Computed values

When CoSnH₃ (Cmcm) (uniaxial strain ∥ [001]: -1.5%) is calculated with PBE+D3(BJ), the maximum first-shell bond length around cobalt is 1.630 angstrom and the average lateral strain is 0.252 %.
When FeCoNi (Imm2) is calculated with DFT-PBEsol, the maximum first-shell bond length around cobalt is 2.497 angstrom.
When RuCoNi₂Si₈ (P2/m) (at 2.5 gigapascals) is calculated with DFT-PBE, the maximum first-shell bond length around cobalt is 2.326 angstrom and the change in cell volume is -1.627 %.
We ran rev-vdW-DF2 on CoCuTe3 (C2/m) (+1% biaxial strain in the (001) plane) and found that its maximum first-shell bond length around cobalt is 2.594 angstrom and its strain component in the direction normal to (001) is -1.237 %.
We ran DFT-PBEsol on CoMoGe₂ (P2₁) (uniaxial strain ∥ [010]: -1%) and found that its maximum first-shell bond length around cobalt is 3.046 angstrom and its average lateral strain is 0.331 %.
When Co2PdNiGe4 (Pm) (+0.75% biaxial strain in the (001) plane) is calculated with DFT-PBEsol, the maximum first-shell bond length around cobalt is 2.853 angstrom and the strain component in the direction normal to (001) is -0.830 %.
We ran DFT-PBE on RuCo₃Si₈ (Cmmm) (at 10 gigapascals) and found that its maximum first-shell bond length around cobalt is 2.321 angstrom and its change in cell volume is -4.915 %.
When FeCo₂Pt (Cm) (uniaxial strain ∥ [001]: -0.75%) is calculated with DFT-PBE, the maximum first-shell bond length around cobalt is 2.740 angstrom and the average lateral strain is 0.205 %.
When CoNiCu (Cm) (-1% uniaxial strain along [010]) is calculated with DFT-PBEsol, the maximum first-shell bond length around cobalt is 2.524 angstrom and the average lateral strain is 0.329 %.
When WFeCo2P2 (Pmc21) (-3% biaxial strain in the (001) plane) is calculated with DFT-PBE, the maximum first-shell bond length around cobalt is 2.274 angstrom and the strain component in the direction normal to (001) is 3.429 %.
We ran DFT-PBEsol on Co₅Ni (P2/m) (-0.75% biaxial strain parallel to (001)) and found that its maximum first-shell bond length around cobalt is 2.461 angstrom and its strain component in the direction normal to (001) is 0.409 %.
We ran DFT-PBEsol on FeCoPtNi (Pmmm) and found that its maximum first-shell bond length around cobalt is 2.577 angstrom.